Calculations on CaAlNbIr$_2$ (space group I$\bar{4}$m2) with r²SCAN yield a ΔH$_f$ of -0.71 eV/atom.